LuPt$_2$Cu$_3$ in R3m by r2SCAN → per-atom electron population of the occupied Lu(5d) states 2.3, occupied Lu 5d band centre relative to E$_F$ -3.43 eV, per-atom electron population of the occupied Lu(4f) states 14, occupied Lu 4f band centre relative to E$_F$ -4.66 eV, per-atom electron population of the occupied Pt(5d) states 9.1, occupied Pt 5d band centre relative to E$_F$ -3.19 eV
K$_2$U$_2$ZrSe$_6$ in C2/m by r2SCAN+rVV10 → per-atom electron population of the occupied Se(4p) states 4.6, occupied Se 4p band centre relative to E$_F$ -3.47 eV
Zn6Al in P4/nbm by r2SCAN → per-atom electron population of the occupied Zn(3d) states 10, occupied Zn 3d band centre relative to E$_F$ -7.90 eV, per-atom electron population of the occupied Al(3p) states 2.8, occupied Al 3p band centre relative to E$_F$ -3.91 eV
BaRhPtSn$_2$ in P4/nmm by r2SCAN → per-atom electron population of the occupied Sn(5s) states 1.5, occupied Sn 5s band centre relative to E$_F$ -7.58 eV, per-atom electron population of the occupied Sn(5p) states 2.8, occupied Sn 5p band centre relative to E$_F$ -3.04 eV
Fr2KGdF6 in P-1 by r2SCAN → per-atom electron population of the occupied K(3p) states 6.0, band center ε_3p − E$_{VBM}$ of occupied K states -9.68 eV, per-atom electron population of the occupied Gd(5d) states 1.0, band center ε_5d − E$_{VBM}$ of occupied Gd states -2.08 eV, per-atom electron population of the occupied Gd(4f) states 7.1, band center ε_4f − E$_{VBM}$ of occupied Gd states -0.64 eV
TiV$_5$Mn$_4$ in P4/mmm by r2SCAN → per-atom electron population of the occupied Ti(3d) states 3.0, occupied Ti 3d band centre relative to E$_F$ -1.33 eV, per-atom electron population of the occupied V(3d) states 3.9, occupied V 3d band centre relative to E$_F$ -1.77 eV, per-atom electron population of the occupied Mn(3d) states 5.8, occupied Mn 3d band centre relative to E$_F$ -2.41 eV
SrZrPd2 in P4/mmm by r2SCAN → per-atom electron population of the occupied Zr(4d) states 2.9, occupied Zr 4d band centre relative to E$_F$ -2.57 eV, per-atom electron population of the occupied Pd(4d) states 9.3, occupied Pd 4d band centre relative to E$_F$ -3.37 eV
C$_{13}$H$_{15}$Cl$_4$N$_3$O$_2$Sn in P$\bar{1}$ by r2SCAN+rVV10 → per-atom electron population of the occupied N(2p) states 3.3, band center ε_2p − E$_{VBM}$ of occupied N states -5.66 eV, per-atom electron population of the occupied H(1s) states 0.7, band center ε_1s − E$_{VBM}$ of occupied H states -5.90 eV, per-atom electron population of the occupied Sn(5s) states 1.0, band center ε_5s − E$_{VBM}$ of occupied Sn states -8.70 eV
Rh$_2$SiSb in P2$_1$/m by r2SCAN → per-atom electron population of the occupied Rh(4d) states 8.4, occupied Rh 4d band centre relative to E$_F$ -3.07 eV, per-atom electron population of the occupied Si(3p) states 2.6, occupied Si 3p band centre relative to E$_F$ -3.98 eV, per-atom electron population of the occupied Sb(5s) states 1.6, occupied Sb 5s band centre relative to E$_F$ -10.24 eV
Fr$_2$KInF$_6$ in Fm$\bar{3}$m by r2SCAN → per-atom electron population of the occupied F(2p) states 5.7, band center ε_2p − E$_{VBM}$ of occupied F states -0.62 eV
MgPd$_{12}$Ga$_3$ in P4/mmm by r2SCAN → per-atom electron population of the occupied Pd(4d) states 9.3, occupied Pd 4d band centre relative to E$_F$ -2.66 eV, per-atom electron population of the occupied Ga(4s) states 1.2, occupied Ga 4s band centre relative to E$_F$ -6.46 eV, per-atom electron population of the occupied Ga(4p) states 2.0, occupied Ga 4p band centre relative to E$_F$ -3.83 eV
Ba$_6$As$_3$Br$_2$Cl in P$\bar{3}$m1 by r2SCAN+rVV10 → per-atom electron population of the occupied Ba(5p) states 6.0, band center ε_5p − E$_{VBM}$ of occupied Ba states -12.89 eV, per-atom electron population of the occupied As(4s) states 1.8, band center ε_4s − E$_{VBM}$ of occupied As states -8.27 eV, per-atom electron population of the occupied As(4p) states 5.0, band center ε_4p − E$_{VBM}$ of occupied As states -0.34 eV
CdMnCl$_6$ in R$\bar{3}$m by r2SCAN+U+rVV10 → per-atom electron population of the occupied Cd(4d) states 10, band center ε_4d − E$_{VBM}$ of occupied Cd states -6.71 eV, per-atom electron population of the occupied Mn(3d) states 5.0, band center ε_3d − E$_{VBM}$ of occupied Mn states -3.86 eV, per-atom electron population of the occupied Cl(3p) states 5.4, band center ε_3p − E$_{VBM}$ of occupied Cl states -1.61 eV
TlUBr$_4$ in C2/c by r2SCAN+U → per-atom electron population of the occupied Tl(6s) states 2.0, band center ε_6s − E$_{VBM}$ of occupied Tl states -4.68 eV, per-atom electron population of the occupied Tl(6p) states 0.7, per-atom electron population of the occupied U(6d) states 2.0, per-atom electron population of the occupied U(5f) states 3.0, band center ε_5f − E$_{VBM}$ of occupied U states -0.68 eV
Zn$_2$Ga$_8$Al$_3$ in Cmmm by r2SCAN → per-atom electron population of the occupied Zn(3d) states 9.9, occupied Zn 3d band centre relative to E$_F$ -7.93 eV, per-atom electron population of the occupied Ga(4s) states 1.3, occupied Ga 4s band centre relative to E$_F$ -5.74 eV, per-atom electron population of the occupied Ga(4p) states 2.1, occupied Ga 4p band centre relative to E$_F$ -3.91 eV
Ta2Fe3Rh in P63/mmc by r2SCAN → per-atom electron population of the occupied Ta(5d) states 4.1, occupied Ta 5d band centre relative to E$_F$ -2.58 eV, per-atom electron population of the occupied Fe(3d) states 6.7, occupied Fe 3d band centre relative to E$_F$ -2.96 eV, per-atom electron population of the occupied Rh(4d) states 8.2, occupied Rh 4d band centre relative to E$_F$ -3.73 eV
Bi$_2$Nb$_3$Se$_6$ in P6$_3$/mcm by r2SCAN+rVV10 → per-atom electron population of the occupied Bi(6s) states 1.9, occupied Bi 6s band centre relative to E$_F$ -10.84 eV, per-atom electron population of the occupied Bi(6p) states 2.8, occupied Bi 6p band centre relative to E$_F$ -2.60 eV, per-atom electron population of the occupied Nb(4d) states 4.2, occupied Nb 4d band centre relative to E$_F$ -2.63 eV
Y$_5$Pd$_2$Te$_2$ in Cmce by r2SCAN+rVV10 → per-atom electron population of the occupied Te(5p) states 4.5, occupied Te 5p band centre relative to E$_F$ -4.13 eV
Sc3PtGa2 in P4/mmm by r2SCAN → per-atom electron population of the occupied Sc(3d) states 1.9, occupied Sc 3d band centre relative to E$_F$ -2.40 eV, per-atom electron population of the occupied Pt(5d) states 9.0, occupied Pt 5d band centre relative to E$_F$ -3.90 eV, per-atom electron population of the occupied Ga(4s) states 1.2, occupied Ga 4s band centre relative to E$_F$ -6.78 eV
SrPd$_8$Cu$_4$ in I4/mmm by r2SCAN → per-atom electron population of the occupied Pd(4d) states 9.5, occupied Pd 4d band centre relative to E$_F$ -2.31 eV, per-atom electron population of the occupied Cu(3d) states 9.8, occupied Cu 3d band centre relative to E$_F$ -2.22 eV
Y$_4$Ir$_{13}$Si$_9$ in Pmmn by r2SCAN → per-atom electron population of the occupied Y(4d) states 2.1, occupied Y 4d band centre relative to E$_F$ -3.17 eV, per-atom electron population of the occupied Ir(5d) states 8.1, occupied Ir 5d band centre relative to E$_F$ -3.47 eV, per-atom electron population of the occupied Si(3p) states 2.8, occupied Si 3p band centre relative to E$_F$ -4.73 eV
Ca$_3$AuGa$_3$Ge$_2$ in P$\bar{6}$2m by r2SCAN → per-atom electron population of the occupied Au(5d) states 9.6, occupied Au 5d band centre relative to E$_F$ -5.26 eV, per-atom electron population of the occupied Ga(4s) states 1.3, occupied Ga 4s band centre relative to E$_F$ -6.41 eV, per-atom electron population of the occupied Ga(4p) states 2.4, occupied Ga 4p band centre relative to E$_F$ -3.31 eV
PaGeO4Br in C2/m by r2SCAN → per-atom electron population of the occupied Ge(4p) states 0.9, band center ε_4p − E$_{VBM}$ of occupied Ge states -5.11 eV, per-atom electron population of the occupied O(2p) states 4.7, band center ε_2p − E$_{VBM}$ of occupied O states -3.42 eV, per-atom electron population of the occupied Br(4p) states 5.2, band center ε_4p − E$_{VBM}$ of occupied Br states -1.39 eV
SrCaMgF$_6$ in P$\bar{3}$1c by r2SCAN → per-atom electron population of the occupied F(2p) states 5.8, band center ε_2p − E$_{VBM}$ of occupied F states -0.90 eV